Simulation summary

1. rhombohedral Sb2Te3, 2D slab, 1-layer: HSEsol conduction band minimum below the vacuum level 4.31 eV